Task: estimate the HSE06 result for interstitial manganese (Mn<sub>i</sub>) diffusion in rutile SnO<sub>2</sub> (path: the lowest for long-range travel along one line, charge +2) (remark: the supercell may bias an open shell's anisotropy; not checked against measurements).
Answer: lowest principal value of the elastic dipole difference, saddle point minus orientation-averaged ground state (positive = expansive) 0.6 eV, ΔP<sub>2</sub> (ΔP<sub>1</sub> ≤ ΔP<sub>2</sub> ≤ ΔP<sub>3</sub>), principal values of the saddle-point elastic dipole minus the orientation-averaged ground-state dipole, positive = expansive 0.6 eV and largest eigenvalue of ΔP<sub>ij</sub> = P<sub>ij</sub>(saddle) − ⟨P<sub>ij</sub>(ground state)⟩ averaged over orientations (positive for lattice expansion) 1.0 eV